First-principles data

CdIrLa (#63)
functional: r²SCAN
formation energy per atom: -0.59 eV per atom